Computed values

NiSi2(111) (Fm-3m) on top of MgSb2O6(001) (P42/mnm) by r²SCAN+rVV10 with HSE06 band edges (remark: this method failed a lab check: a barrier's change between two metals on one substrate) → electron barrier 0.08 eV, hole barrier 3.19 eV